amorphous mixed oxide of indium, gallium and zinc in the atomic proportions 1:1:4, O atom (bonded to 1 Ga and 2 Zn; 3.89 Å from the defect) at interstitial H (charge +1; as a hydroxyl; nearest metals Zn at 2.3 Å, Ga at 2.5 Å, Zn at 2.5 Å, In at 2.6 Å and Zn at 2.9 Å) by r²SCAN (remark: such values missed their lab check; a learned potential made the glass; includes a lasting rearrangement of the glass; the sign means little, as η is near 1) => ¹⁷O QCC (C_Q) -3.30 MHz, η_Q 0.92